DFT results

Task: estimate the r2SCAN+rVV10 result for P (No. 64) (black-phosphorus-type structure, axes a < c < b, in tension along [001], other stresses relaxed).
Answer: distance between the P-P neighbours that the load stretches most (at 12.5% tensile strain) 2.276 Å, distance between the P-P neighbours that the load stretches most (at 15% tensile strain) 2.284 Å, distance between the P-P neighbours that the load stretches most (at 17.5% tensile strain) 2.292 Å, distance between the P-P neighbours that the load stretches most (at 20% tensile strain) 2.303 Å, distance between the P-P neighbours that the load stretches most (at 22.5% tensile strain) 2.315 Å and distance between the P-P neighbours that the load stretches most (at 25% tensile strain) 2.329 Å